## adsorbate-free W$_{2}$N(001) (tetragonal, β-Mo$_{2}$N prototype), ordered monolayer of the thiol C18H38S (R-SH → RS* + ½ H2, R = octadecyl), 3.64 molecules per nm², 2 per cell
optB88-vdW on rev-vdW-DF2 geometries results
remark: this kind of calculation missed its lab check; such changes were mostly too negative; noisy by about 0.05 eV
work function shift ΔΦ on coating: -0.65 eV

## amorphous In-Ga-Zn-O (In:Ga:Zn = 4:2:3), Ga atom (neighbours O at 1.88 and 1.90 Å; H at 1.62 Å; nearest metal Zn at 3.07 Å; 1.62 Å from the defect) with the most spin in its sphere at an O vacancy with one H 2.8 Å away (charge 0; as H on metal; the missing O was bonded to 2 In and 1 Ga; the metals nearest to the vacant site are Ga at 1.8 Å, Ga at 2.3 Å, In at 2.4 Å, Zn at 2.5 Å and In at 2.9 Å)
LAK on r2SCAN geometries results
remark: a learned potential made the glass; it may ionize in a larger cell; this form is never the stable one in HSE06
s-channel spin population in the atom's projector augmented-wave sphere: 0.136 electrons
l = 1 projected spin population in the atom's PAW augmentation sphere: 0.129 electrons
d component of the site-projected spin magnetisation (PAW sphere): -0.001 electrons

## Ge, defect pair of a substitutional C dopant and a substitutional Sn dopant, at the measured lattice, charge 0, C3v symmetry, local vibrational mode: the highest of 2, 2-fold degenerate
PBEsol results
harmonic vibrational frequency (64-site supercell, single k-point): 536 cm^-1

## BHCl* → BH* + Cl* on Rh(100)
rev-vdW-DF2 results
remark: this method missed its lab check
E$_{a}$ from the adsorbed reactant: 0.02 eV

## pristine β-Ga$_{2}$O$_{3}$(010), O atom (in ClMoO2; bonded to Mo) of reacted MoO2Cl2 (split into ClMoO2 (on Ga and O) and Cl (on Ga)), coverage 0.73 per nm²
r2SCAN on r2SCAN+rVV10 geometries results
remark: the surface is metastable, as it has a lower form; other products may be lower
ground-state QTAIM charge of O: -0.75 e

## Cr at the Cu Σ3 (112)[1$\bar{1}$0] symmetric tilt GB (fcc), one solute atom per 0.63 nm²
PBEsol results
remark: only its sign in r2SCAN was checked against measurements
Rice-Wang ΔW$_{sep}$ per solute, no solute migration to a better surface site after cleavage (< 0 embrittling): 0.15 eV

## ligand-exchange pathway from Co(CH$_{2}$CHCH$_{2}$)(CO)$_{3}$ + SiCl$_{4}$ to CoCl(CO)$_{3}$ + SiCl$_{3}$CH$_{2}$CHCH$_{2}$ in the gas phase
PBE0-D3(BJ)//ωB97X-D3(BJ) results
remark: not checked against measurements
ΔH$_{TS}$ (298 K, singlet, step 1 of 2, vs. separated reactants): 159.9 kJ/mol

## α-quartz SiO$_{2}$, defect pair of a Ga-on-Si substitution and Li in an interstitial position, charge -1, spin 1/2, about C1 symmetry, nucleus: O with 1 Si at 1.57 Å and 1 Ga at 1.85 Å, 1.85 Å from the atom with the most spin
HSE06 results
remark: this charge is never the stable one
smallest-magnitude principal value of the ¹⁷O hyperfine tensor: -52.1 MHz
¹⁷O A-tensor eigenvalue of intermediate magnitude: -52.4 MHz
¹⁷O principal hyperfine coupling constant (largest in magnitude): -70.0 MHz
core-polarisation term of the isotropic ¹⁷O HFCC: 3.66 MHz

## NbSi2 in P6222, Y migration by the vacancy mechanism, on Nb's site, paired with a vacancy of Nb, rich limits set by the pure elements or spontaneous vacancies, ignoring other compounds
RPBE on r2SCAN geometries results
remark: the same calculation in r2SCAN missed its lab check; an upper bound; diffusion in real samples may be far faster
diffusion activation energy at the equilibrium vacancy concentration under Nb-rich conditions: 7.86 eV
diffusion activation energy at the equilibrium vacancy concentration under Si-rich conditions: 6.28 eV

## bare amorphous Al$_{2}$O$_{3}$ substrate, F atom (in F5W; bonded to W; one of 3 alike) of reacted WF6 (split into F5W (on Al and O) and F (on Al)), coverage 0.90 per nm²
r2SCAN ΔSCF on r2SCAN+rVV10 geometries results
remark: not checked against measurements; one small patch, and a learned potential made the glass; other products may be lower
initial-state contribution to the F 1s core-level shift relative to F bonded to W in gas-phase WF$_{6}$: -0.24 eV

## TS of the protolysis TiCl$_{4}$(g) + CH$_{3}$SH(g) → Ti(CH$_{3}$S)Cl$_{3}$(g) + HCl(g), singlet path
ωB97X-D3(BJ) results
breaking Ti–Cl bond length: 2.67 angstrom
Ti-Cl Mayer bond order (breaking bond): 0.48
breaking H–S bond length: 1.74 angstrom
H-S Mayer bond order (breaking bond): 0.33
interatomic distance R(Ti-S) of the incipient bond: 2.38 angstrom
Ti–S Mayer bond order (forming bond): 0.91

## a 5-atom Zn cluster on bare GaAs(110), lowest form found, unreacted with the surface
rev-vdW-DF2 results
remark: the same calculation in r2SCAN+rVV10 missed its lab check; a cluster changed between flat and heaped in this method; the flat form isn't level
per-atom dissociation energy of the supported cluster into isolated adatoms: 0.01 eV
formation energy per metal atom (reference: bulk metal): 0.42 eV
binding energy per atom relative to free atoms (positive = bound): 0.68 eV
energy to split into supported clusters of 3 and 2 atoms: 0.10 eV

## clean Co(0001) surface, C atom (in C7H10Pt; bonded to H and 2 C, and to 2 Co of the surface) of reacted Pt(MeCp)Me3 (split into C7H10Pt (on Co) and 2 × CH3 (on Co)), coverage 1.19 per nm²
r2SCAN ΔSCF on r2SCAN+rVV10 geometries results
remark: not checked against measurements; other products may be lower
core-level C 1s binding-energy shift (relative to C bonded to H, 2 C and Pt in gaseous Pt(MeCp)Me3, a mean over 2 such atoms, after adding the adsorbate-free surface's work function): -1.04 eV
initial-state part of the C 1s shift (relative to C bonded to H, 2 C and Pt in gaseous Pt(MeCp)Me3, a mean over 2 such atoms, after adding the adsorbate-free surface's work function): 1.47 eV
final-state (screening) part of the C 1s shift (relative to C bonded to H, 2 C and Pt in gaseous Pt(MeCp)Me3, a mean over 2 such atoms, after adding the adsorbate-free surface's work function): -2.51 eV

## single Al adatom on TiN(111) with 1 ML of F occupying the sites of the next N layer
r2SCAN+rVV10 results
remark: this method missed its lab check on barriers; the adatom is metastable, as it's lower once it enters or rearranges the surface; an idealized termination
activation energy for adatom hopping along the easiest direction: 0.094 eV

## ligand-exchange pathway from NbBr$_{5}$ + BCl$_{3}$ to NbBr$_{4}$Cl + BBrCl$_{2}$ in the gas phase
PBE0-D3(BJ)//ωB97X-D3(BJ) results
remark: not checked against measurements
Δ$_{r}$H(298 K): 12.5 kJ/mol

## m-HfO$_{2}$, defect pair of a La-on-Hf substitution and an Y-on-Hf substitution, charge -1, spin 1/2, about C1 symmetry, nucleus: O with 1 O at 2.13 Å, 3 Hf at 2.20 to 2.21 Å and 1 Y at 2.46 Å, 2.13 Å from the atom with the most spin
HSE06 results
remark: this charge is never the stable one
local p-channel spin population (PAW-sphere projection): 0.331 electrons

## (2×1)-reconstructed Si(100) surface with each dimer atom capped by a single H, band of the antisymmetric Si-O stretch of O bonded to C and Si (mixed with the O-C stretch of CH3 bonded to O; one mode per cell) at the reacting site after the step Si-H* + SiPh(OMe)3 → Si-SiPh(OMe)2* + MeOH, 1.2 nm² cell
PBEsol results
remark: the product may have lower forms
harmonic frequency: 791 cm^-1

## amorphous In-Ga-Zn-O (In:Ga:Zn = 2:3:1), O atom (neighbours Ga at 1.87 Å (which has 5 O), Ga at 1.92 Å (5 O), Ga at 2.06 Å (5 O), Ga at 2.14 Å (5 O)), defect-free, quenched sample 3, 1 eV broadening, energy scale calibrated to ZnO's measured peak
r2SCAN with a full core hole results
remark: such values missed their lab check; a learned potential made the glass
photon energy at which the O K-edge absorption cross section first reaches 0.25 Mb: 533.35 eV
O K-edge XAS centroid (528–548 eV): 539.09 eV
energy position of peak 1 of 3 in the O K-edge X-ray absorption near-edge structure: 535.3 eV
O K-edge photoabsorption peak location (no. 2 of 3): 538.2 eV
O K-edge XAS peak energy E$_{peak}$ (3rd of 3): 541.3 eV

## monoclinic (P21/c) ZrO2 with N on 3.12% of the anion sites and compensating vacancies on 1.56% of the O sites, clamped to the polar phase's (001) plane at 0% biaxial strain, in its own lowest orientation, Zr32O61N2 cell
HSE06 on r2SCAN+rVV10 geometries results
remark: not checked against measurements
relative energy (polar Pca2_1 film = 0): -59.8 meV per formula unit

## C on Hf's site near the interface of monoclinic HfO2(001) on amorphous SiO2, 0.4 Å into the monoclinic HfO2 from interface 2, at a site bonded to 7 O, Fermi level at the VBM of monoclinic HfO2, against graphite and hcp Hf
r2SCAN results
remark: one site in one model; not checked against measurements
defect formation energy in charge state -1: 12.72 eV

## β-Si$_{3}$N$_{4}$(0001) functionalized with NH$_{2}$ at 6.0/nm² and NH at 6.0/nm², band of the scissor of CH2 bonded to C and Si (one mode per cell) at the reacting site after the step N-H* + Si(nPr)(OMe)3 → N-Si(nPr)(OMe)2* + MeOH, 1.5 nm² cell
PBEsol results
remark: not checked against measurements; the product may have lower forms
absolute IR intensity A per cell (E-field perpendicular to the surface): 1.0 km/mol

## amorphous phase of Ni$_{72}$Al$_{18}$C$_{10}$, melt-quenched, begun with parallel moments
PBEsol results
remark: some light atoms bonded to each other; a learned potential made the glass
Fermi-level density of states: 0.71 states/(eV atom)

## gaseous GaMe(NMe2)2, name: bis(dimethylamido)(methyl)gallium
G0W0@ωB97X-D3(BJ)//ωB97X-D3(BJ) results
remark: not checked against measurements
ionisation energy of occupied level 14, counted from the highest, degenerate levels grouped: 21.9 eV
ionisation energy of occupied level 15, counted from the highest, degenerate levels grouped: 22.6 eV
ionisation energy of occupied level 16, counted from the highest, degenerate levels grouped: 25.3 eV
ionisation energy of occupied level 17, counted from the highest, degenerate levels grouped: 27.3 eV

## 4H-SiC, defect pair of a B-on-Si substitution and a vanadium-on-Si substitution, 4H polytype, charge -1, spin 1/2, on the hexagonal site of Si and the quasi-cubic site of Si, about C1 symmetry, nucleus: B with 4 C at 1.73 to 1.79 Å, part of the defect, 3.0 Å from the atom with the most spin
r2SCAN on HSE06 geometries results
¹¹B quadrupolar coupling constant C$_{Q}$: 0.27 MHz
∫(ρ↑ − ρ↓) dV over the atom's Voronoi cell: 0.016 electrons

## Al$_{3}$O$_{3}$N glass, reaction Al-O + NH3 → Al-NH2 + H-O of one molecule with one Al-O bond, at one 1.98 Å bond picked for a low transition state, with the attacked Al bonded to 4 O and 1 N, and the leaving O to 3 Al at angles of 89° and 138° to the bond, in the product
r2SCAN+rVV10 results
remark: a learned potential made the glass; other bonds change too; the attacked bond doesn't fully break
Bader charge on Al at the site of attack: 2.49 e
q$_{Bader}$(leaving O): -1.54 e
QTAIM charge of the molecule's N atom: -1.66 e
Bader effective charge of the H atom that undergoes transfer: 0.65 e

## bare tetragonal SrTiO3(001), SrO-ended, ordered monolayer of the thiol C6H6S (R-SH → RS* + H*, R = phenyl, H* on a surface anion)
r2SCAN+rVV10 on rev-vdW-DF2 geometries results
remark: not checked against measurements; a small difference, which magnifies errors; at one density or more, protons moved, so the layer isn't quite the equation's product
differential reaction energy per molecule from 3.30 to 4.95 molecules/nm² (negative = favorable): -1.1 eV

## F_i in a-In-Zn-O (In:Zn = 2:1), at a site where it rests at charge -1 as a fluoride ion, with F bonded to Zn at 2.16 Å, In at 2.25 Å, In at 2.35 Å, Fermi level at the conduction band minimum, against ½F2
DD-PBE0 results
remark: a learned potential made the glass; not checked against measurements; one site in one model; includes a lasting rearrangement of the glass
formation energy in charge state -1: -3.26 eV

## Gd dopant on the Zr site at the 180° (100) domain wall in orthorhombic Pca2_1 ZrO$_{2}$, with the tetragonal pattern kept and the polar layers in register, charge -1, defect at (0, 0, 0) of the non-polar parent's cell, one defect per 51 Å² of wall
r2SCAN+rVV10 results
distance from Gd to its nearest bonded neighbour at the lowest-energy domain-wall site: 2.19 angstrom
QTAIM (Bader) net charge of Gd at its lowest-energy position at the domain wall: 2.21 e
shortest Gd bond length in the preferred domain: 2.17 angstrom
net Bader charge of Gd in the lower-energy domain: 2.20 e

## Ruddlesden-Popper-type Sr$_{5}$Ti$_{4}$O$_{13}$, (001) film clamped to the lattice of LaNiO3, space group Ccce
r2SCAN+rVV10 results
remark: not checked against measurements
Ti effective coordination number: 5.9
greatest distance of any Ti atom from its ideal site: 0.05 angstrom
greatest distance of any O atom from its ideal site: 0.25 angstrom

## B substituting for Si at the coincidence interface of tetragonal MoSi$_{2}$(110) with TiN(001), one solute atom per 1.06 nm², matched at 6:12 surface cells, rotated by 1.7°, TiN strained by 2.7% and -3.8%
RPBE results
remark: not checked against measurements; an idealized interface, with no sites tried inside the TiN
E$_{seg}$,min (from a substitutional site in bulk MoSi$_{2}$, negative if bound): -0.83 eV

## amorphous oxide of In and Ga in the atomic ratio 1:5, O atom (neighbours Ga at 1.78 Å (which has 5 O), Ga at 1.78 Å (4 O); 3.88 Å from the defect) at an O vacancy (charge 0; the missing O was bonded to 2 In and 2 Ga; nearest metals Ga at 1.0 Å, Ga at 2.2 Å, In at 2.2 Å, In at 2.8 Å and Ga at 3.2 Å)
r2SCAN results
remark: such values missed their lab check; a learned potential made the glass
¹⁷O quadrupole coupling C_Q (eQV_zz/h): -5.48 MHz
electric field gradient asymmetry parameter: 0.74

## CH3CCHCCH2 adsorbed on Al-terminated Ni2Al3(10-11)
rev-vdW-DF2 results
adsorbate net charge from Bader charge analysis: -2.88 e
adsorption-induced work function change at a coverage of one adsorbate per 1.21 nm²: 0.01 eV
maximum harmonic vibrational wavenumber of the adsorbate: 2952 cm^-1